{"compound": "free-standing (010) slab of polar orthorhombic (Pca21) ZrO₂ with 6 cation layers", "system": "polarization along c, HCl adsorbed on both sides, 2 per side per 27 Å² surface cell", "method": "r2SCAN on r2SCAN+rVV10 geometries", "remark": "not checked against measurements", "surface energy (mean of both faces, relative to the crystal and free HCl at 0 K) [J/m2]": -0.28, "energy relative to the bulk monoclinic (P21/c) phase and free HCl at 0 K [meV per cation]": -29.6, "energy of the crystal that it was cut from relative to the bulk monoclinic (P21/c) phase [meV per cation]": 50.0, "energy change from the bare film (per HCl taken up, negative if favorable) [eV]": -1.797}
{"compound": "a free-standing (111) film of 5 cation layers cut from cubic (Fm-3m) HfO2", "system": "at -1.5% biaxial strain, bare, held to its symmetry", "method": "PBEsol on r2SCAN+rVV10 geometries", "remark": "not checked against measurements; keeps its phase only while its symmetry is held", "surface energy (mean of both faces, relative to the equally strained crystal) [J/m2]": 0.90, "energy relative to the bulk monoclinic (P21/c) phase without strain [meV per cation]": 457.2, "magnitude of the difference between its faces' vacuum levels [eV]": 0.00}
{"compound": "free-standing (100) slab of polar orthorhombic (Pca21) Hf₀.₅Zr₀.₅O₂ with 6 cation layers", "system": "polarization along c, alternating Hf/Zr cation planes, 1×2 cell, bare surfaces", "method": "LDA on r2SCAN+rVV10 geometries", "remark": "not checked against measurements", "surface energy (mean of both faces) [J/m2]": 1.82, "energy relative to the bulk monoclinic (P21/c) phase [meV per cation]": 526.6, "energy of the crystal that it was cut from relative to the bulk monoclinic (P21/c) phase [meV per cation]": 43.3, "vacuum level at the polarization's positive face minus that at its negative face [eV]": -0.17}
{"compound": "Rh2Si", "space_group": "Pnma", "system": "(111) surface, outer planes as cut: Si/Si/Rh/Rh at depths of 0.0/0.2/0.8/1.0 Å, axes: 5.5 × 3.9 × 7.4 Å", "method": "optB88-vdW//rev-vdW-DF2", "remark": "not checked against measurements", "surface energy (at mid-range chemical potentials) [J/m2]": 2.22}
{"compound": "free-standing wurtzite (P6_3mc) AlN(112̄0) slab with 16 cation layers", "system": "no adsorbates", "method": "r2SCAN on r2SCAN+rVV10 geometries", "remark": "not checked against measurements", "surface energy (mean of both faces) [J/m2]": 2.54, "energy relative to the bulk wurtzite (P63mc) phase [meV per cation]": 264.6, "magnitude of the difference between its faces' vacuum levels [eV]": 0.00}